First-principles data

GaIr₃Zn₂ (space group Cmmm, no. 65) by r2SCAN → enthalpy of formation -0.33 eV/atom